{"compound": "clean Mo(110)", "system": "surface Mo atom (bonded to 10 Mo, and to N of the adsorbate; 0.1 Å above the adsorbate-free surface's top heavy atom; one of 3 alike) beside adsorbed atomic N, θ = 0.89 nm⁻²", "method": "r²SCAN on r²SCAN+rVV10 geometries", "Bader charge of Mo (ground state) [e]": 0.39, "Bader charge of Mo (with the core hole, counting its charge) [e]": -0.06, "range of the initial-state Mo 3d5/2 shifts over the like atoms (highest less lowest) [eV]": 0.13}